First-principles data

compound  symmetry  system  measured  functional  remark  result
BAl5N4P2  #156  -  -  r²SCAN  -  theoretical density 3.015 g/cm^3; mean nearest-neighbour distance 1.890 Å; unit-cell edge length a 3.225 Å; c lattice constant 16.12 Å; average distance from the B site to its 4 nearest neighbors 1.906 Å
ZrPd2O6  #162  -  -  HLE17  -  electron effective mass m* 0.83 m_e
InGa5BAs7  #160  uniaxial strain ε = +3% along [0001]  -  r²SCAN+rVV10  -  calculated Eg 0.0 eV
Ag2In2SeS3  C2  -  -  HSE  -  excess enthalpy over a mechanical mixture of I-42d AgInSe2 and I-42d AgInS2 2.660 meV per atom
TiSi  #63  -  TiSi (orthorhombic, Pnma): formation enthalpy = -39.2 kcal/mol  rev-vdW-DF2  doubtful: it includes the strain energy of another functional's geometry  heat of formation -0.8 eV atom⁻¹
Mg2RuIn2Ga  #12  -  -  DFT-LDA  doubtful: it includes the strain energy of another functional's geometry  heat of formation -0.1 eV atom⁻¹
MgCdCo2O4  R3m  -  -  SevenNet-l3i5 (machine-learned potential)  not the ground state  elastic stiffness coefficient c44 19.53 GPa; Hill-averaged Poisson ratio 0.389; longitudinal sound velocity vl (polycrystalline) 5.492 km s⁻¹; polycrystalline transverse sound velocity 2.345 km s⁻¹; Debye temperature from elastic wave velocities 333.4 K
RbCd2BO3Cl2  #155  -  -  HSE  -  mean atomic volume 26 Å3/atom
ordered InP0.8Sb0.2  #8  uniaxial strain ε = +3% along [100]  -  r²SCAN  without LO-TO splitting  highest Γ-point phonon frequency 320 cm⁻¹
Cu2Ni4Sn3Sb3  #155  -  -  r²SCAN  -  theoretical density 8.556 g/cm^3; mean nearest-neighbour distance 2.542 Å; unit-cell edge length a 6.914 Å; c lattice constant 15.23 Å; mean bond length at the Ni site for 8-fold coordination 2.604 Å; mean bond length at the Cu site for 8-fold coordination 2.618 Å
ordered InP0.75Sb0.25  #38  under biaxial strain of -0.75% in the (100) plane  -  SOGGA  -  mean atomic volume 27 Å3/atom
ReAlSn  #107  -  -  GGA-PBEsol  -  elastic stiffness coefficient c33 305.4 GPa; elastic stiffness coefficient c44 152.5 GPa; Hill-averaged Poisson ratio 0.217; longitudinal sound velocity vl (polycrystalline) 5.529 km s⁻¹; polycrystalline transverse sound velocity 3.326 km s⁻¹; Debye temperature from elastic wave velocities 432.3 K
SiSe2F5  #12  +2.25% shear deformation between [100] and [010]  -  rVV10  -  average DOS within approximately ±0.2 eV of the Fermi level 0.137 states/eV per atom; E(ε) − E(0) 0.754 meV per atom; stress in shear 0.664 GPa
D019 Fe3Sn  #194  -  -  SCAN+rVV10  -  calculated Eg 0.0 eV
ordered Cd0.2Hg0.4Zn0.4Se  #160  under biaxial strain of +3.6% in the (0001) plane  -  PET-OMAD-S (machine-learned potential)  without LO-TO splitting  highest Γ-point phonon frequency 216 cm⁻¹
Sc3Ag2Al  #164  -  -  r²SCAN  -  ρ0 × λ (∥ c) 22.29 10⁻¹⁶ Ω m²
Cd2Mg3ZnTe6  #1  -  -  DFT-LDA  doubtful: it includes the strain energy of another functional's geometry  heat of formation -0.6 eV atom⁻¹
La2P  #141  -  -  GGA-PBEsol  without LO-TO splitting  highest Γ-point phonon frequency 267 cm⁻¹
MgInAlO4  R3m  +1% uniaxial strain along [0001]  -  MS0  -  E(ε) − E(0) 0.631 meV per atom; longitudinal stress in uniaxial tension (+) or compression (−) 2.100 GPa
ScAu4Sn  #191  -  -  r²SCAN  -  average DOS within approximately ±0.2 eV of the Fermi level 0.374 states/eV per atom
Ba2Sr2ZnAu  #115  -  -  GGA-PBEsol  -  average DOS within approximately ±0.4 eV of the Fermi level 1.147 states/eV per atom; highest Γ-point phonon frequency of the simulation cell 106.8 cm⁻¹; excess enthalpy over a mechanical mixture of P4/mmm Sr4ZnAu and P4/mmm Ba4ZnAu 0.451 meV per atom
Ga3NSb2  #25  -  -  TASK  -  average DOS within approximately ±0.4 eV of the Fermi level 0.112 states/eV per atom
Pt2CoAl3  #123  uniaxial strain ε = -1.5% along [110]  -  r²SCAN  -  mean atomic volume 13 Å3/atom
Hf2SnPtSe8  #10  uniaxial strain ε = -2.4% along [100]  -  DFT-LDA  -  calculated Eg 0.0 eV
Lu4S3O4  #38  -  -  MACE-MPA-0+D3(BJ) (machine-learned potential)  -  mean atomic volume 15 Å3/atom
CuAgGeS2Te  Cm  -1.5% biaxial strain in the (010) plane  -  N12  -  E(ε) − E(0) 3.870 meV per atom; average in-plane stress (tensile positive) -1.650 GPa
NaH2N  #113  under biaxial strain of -1.5% in the (001) plane  -  PBEsol+D3(BJ)  -  E(ε) − E(0) 0.854 meV per atom; average in-plane stress (tensile positive) -1.055 GPa
HgCdTe2  Pmc21  -  -  DFT-LDA  -  mean atomic volume 34 Å3/atom
double perovskite Sr2AlTaO6  Fm-3m  -  -  rSCAN  -  calculated Eg 3.9 eV
TiMoRu3Co3  #115  -  -  r²SCAN  -  mean atomic volume 13 Å3/atom
Y6Pt3Al2Ga  #5  -  -  MS-PBEl  doubtful: it includes the strain energy of another functional's geometry  heat of formation -0.9 eV atom⁻¹
LiTlBr2  Cmcm  -  -  HSE  -  mean atomic volume 31 Å3/atom